the reaction cyclo[C(CHCH3)CH(O)CHCHCH]* → cyclo[C(CHCH2)CH(O)CHCHCH]* + H* on Rh(100) / harmonic transition-state theory on rev-vdW-DF2 (remark: this method missed its lab check on barriers) / log10(k_f/s⁻¹) at 200 °C: 10.0 / log10(k_f/s⁻¹) at 300 °C: 10.4 / log10(k_f/s⁻¹) at 400 °C: 10.8 / log10 of the reverse rate constant in s⁻¹ at 300 °C, per site at unit coverages: 6.5
the reaction CHCCCHCCHO* + O* → CHCCCHCCO* + OH* on Ir(100) / harmonic transition-state theory on r2SCAN+rVV10//rev-vdW-DF2 (remark: the same calculation in rev-vdW-DF2 missed its lab check on barriers; close to its periodic image, so may depend on the cell's size) / lg(k_f/s⁻¹) at 200 °C, site-normalised, unit coverages: -4.4 / lg(k_f/s⁻¹) at 300 °C, site-normalised, unit coverages: -1.1 / lg(k_f/s⁻¹) at 400 °C, site-normalised, unit coverages: 1.1 / log10 of the reverse rate constant in s⁻¹ at 300 °C, per site at unit coverages: -2.1
acac ligand detachment from Ru(acac)3* to give Ru(acac)2* + acac* on Ru(10-15) with Al preadsorbed at 5.9 × 10¹⁴ atoms/cm², 1.69 nm² cell, acac: acetylacetonate / harmonic transition-state theory on r2SCAN+rVV10//rev-vdW-DF2 (remark: the same calculation in rev-vdW-DF2 missed its lab check on clean surfaces' barriers; a lower path, on which other bonds change too, may exist; may be too fast, as any rise to the separated fragments isn't counted) / log10(k_f/s⁻¹) at 200 °C: -4.2 / log10(k_f/s⁻¹) at 300 °C: -1.0 / log10(k_f/s⁻¹) at 400 °C: 1.2 / log10 of the reaction probability per gas-surface collision at 300 °C: 0.0
Mo–ring bond cleavage in Mo(cyclo[CCHCHCHCH])(CO)2(NO)* on Mo(110) to give adsorbed Mo(CO)2(NO) and adsorbed cyclo[CCHCHCHCH] / harmonic transition-state theory on optB88-vdW//rev-vdW-DF2 (remark: the same calculation in rev-vdW-DF2 missed its lab check on barriers; a ligand is bound by another atom than usual; an adsorbate's ring lies on the surface, and has nearly left its metal; the barrier may be far too high, as the path may not begin at the reactant's lowest pose) / log10(k_f/s⁻¹) at 200 °C: -0.3 / log10(k_f/s⁻¹) at 300 °C: 2.0 / log10(k_f/s⁻¹) at 400 °C: 3.7